First-principles data

Cu in #225, (100) cleavage through a layer of substitutional Ru on Cu sites, 3.92 Ru atoms/nm² (1 per 4 primitive surface cells), charge-neutral supercell, cleaved between atomic layers 1.79 Å apart / r2SCAN / rigid-body separation energy E_sep at a crack opening of 0.25 Å 0.296 J m⁻² / rigid-body separation energy E_sep at a crack opening of 0.45 Å 0.760 J m⁻² / rigid-body separation energy E_sep at a crack opening of 0.56 Å 1.044 J m⁻² / rigid-body separation energy E_sep at a crack opening of 0.65 Å 1.279 J m⁻² / rigid-body separation energy E_sep at a crack opening of 0.9 Å 1.894 J m⁻² / rigid-body separation energy E_sep at a crack opening of 1.4 Å 2.804 J m⁻²